Calculated properties

K₂H₂Po [C2/c, monoclinic] / r2SCAN+rVV10 shifted to the HSE06 gap / onset of direct absorption at 1 per μm: 3.68 eV / calculated onset above band gap: 0.03 eV / onset of direct absorption at 10 per μm: 3.76 eV / direct absorption at 589 nm: 0.00 per μm / efficiency of an ideal solar cell 0.5 μm thick by direct absorption: 0.6 %
BaLaAuTe₂Se [Cmcm, orthorhombic] / r2SCAN+rVV10 / electrons per atom (filled shells, Ba 5p): 6.0 / band centre from the valence band top (filled shells, Ba 5p): -13.31 eV / electrons per atom (filled shells, La 5d): 1.9 / electrons per atom (filled shells, La 4f): 0.2 / band centre from the valence band top (filled shells, La 4f): -1.32 eV / electrons per atom (filled shells, Au 5d): 9.7
Li₆Ac₂O₅(O₂) [P1̄, triclinic] / HSE / calculated band gap: 5.09 eV
La₃ZnSi [P1̄, triclinic] / r²SCAN (remark: metallic, and in good metals electrons carry most of the heat) / bulk over shear modulus: 2.94 / longitudinal sound speed: 3.04 km/s / transverse sound speed: 1.47 km/s / mean sound speed: 1.65 km/s / Debye temperature: 159 K / minimum lattice thermal conductivity: 0.35 W/(m K)
K₃LiMn₂Br₉ [P3̄m1, trigonal] / r2SCAN+U+rVV10 / magnetisation: 0.24 T / spin polarisation at Fermi level: 100 %
SrPd₂Zn₃ [Cmcm, orthorhombic] / r²SCAN / colour CIELAB (L*): 82 / colour CIELAB (a*): -1 / colour CIELAB (b*): 4 / colour CIELAB (C*): 4
PdIn6 [P4/mmm] / r²SCAN / absorption of a small sphere in water (400 to 700 nm): 6.6 μm²/μm³ / absorption of a small sphere in water (700 to 1350 nm): 1.3 μm²/μm³
CuMgPdO₄ [Imma, orthorhombic] / r²SCAN / nearest neighbours (Cu–O): 1.97 Å / nearest neighbours (Mg–O): 1.98 Å / nearest neighbours (Pd–O): 2.00 Å
Ca₃Mg₇In₄ [C2/m, monoclinic] / r²SCAN / colour CIELAB (L*): 85 / colour CIELAB (a*): -1 / colour CIELAB (b*): 1 / colour CIELAB (C*): 1
Fe3Pt2 [Fdd2] / r²SCAN / mean Bader basin volume (Fe): 10.6 Å³ / mean Bader basin volume (Pt): 18.6 Å³
GdHoO₂Se [P3m1, trigonal] / r²SCAN / mean Bader charge (Gd): 2.04 e / mean Bader charge (Ho): 2.09 e / mean Bader charge (O): -1.40 e / mean Bader charge (Se): -1.33 e
KLi₂CeSb₂ [P3̄m1, trigonal] / r2SCAN+rVV10 / electron density of states mass: 2.9 m_e / effective density of conduction states at 300 K: 1.3e+20 per cm³ / distance to the next conduction band of its spin: 0.00 eV / hole density of states mass: 22 m_e / effective density of valence states at 300 K: 2.6e+21 per cm³ / distance to the next valence band of its spin: 0.25 eV
MoCrNiRu [Pmmm, orthorhombic] / r²SCAN / field gradient Vzz (Mo): -1.07 ×10²¹ V/m² / field gradient's asymmetry (Mo): 0.82 / quadrupole coupling size (Mo): 0.570 MHz / highest NQR line (Mo): 0.155 MHz / field gradient Vzz (Cr): 1.15 ×10²¹ V/m² / field gradient's asymmetry (Cr): 0.55
Hf₄GaC₂Sb [P6̄m2, hexagonal] / r²SCAN / resistivity times mean free path along worst axis: 45.0 ×10⁻¹⁶ Ω m²
Y3Pt7Au2 [R-3m] / r²SCAN / interband ε2 (3 eV): 12 / interband ε2 (5 eV): 6.2
Sn₂O(PO₄)₂ [Pnma, orthorhombic], 119Sn Mössbauer effect / r²SCAN / mean isomer shift against CaSnO3 or SnO2: -0.09 mm/s
tavorite-type V(PO₄)F / r2SCAN+U / electron density of states mass: 2.5 m_e / effective density of conduction states at 300 K: 9.9e+19 per cm³ / distance to the next conduction band of its spin: 0.09 eV / distance to the conduction bottom of the other spin: 0.84 eV / hole mass: 38 m_e / hole density of states mass: 22 m_e
kesterite Ag₂ZnSnTe₄ / r2SCAN+rVV10 / elastic constant (C11): 59.7 GPa / elastic constant (C12): 40.3 GPa / elastic constant (C13): 40.5 GPa / elastic constant (C33): 57.3 GPa / elastic constant (C44): 21.3 GPa / elastic constant (C66): 21.9 GPa
TmCo₄B [P6/mmm, hexagonal] / r²SCAN (remark: metallic, and in good metals electrons carry most of the heat) / bulk over shear modulus: 2.19 / longitudinal sound speed: 5.42 km/s / transverse sound speed: 2.89 km/s / mean sound speed: 3.23 km/s / Debye temperature: 419 K / minimum lattice thermal conductivity: 1.2 W/(m K)
ZnIn2SnF6 [R-3] / r²SCAN / formation energy: -2.16 eV per atom
MnP-type ZrTe [Pnma, orthorhombic] / r²SCAN / plasma frequency: 1.97 eV / rms Fermi velocity: 3.10 ×10⁵ m/s / resistivity times mean free path: 42.3 ×10⁻¹⁶ Ω m² / lowest plasma frequency: 1.66 eV / highest plasma frequency: 2.19 eV / resistivity times mean free path along best axis: 33.2 ×10⁻¹⁶ Ω m²
Y6P5S [C2/m] / r²SCAN / absorption of a small sphere in water (400 to 700 nm): 10 μm²/μm³ / absorption of a small sphere in water (700 to 1350 nm): 8.2 μm²/μm³
Ba8AuSb5 [I-4] / HSE / calculated least direct gap: 1.30 eV / calculated band gap with spin-orbit coupling: 0.91 eV / calculated least direct gap with spin-orbit coupling: 1.06 eV
Ho2SiO4Se [Pbcm] / r²SCAN / hydrostatic bulk modulus: 123 GPa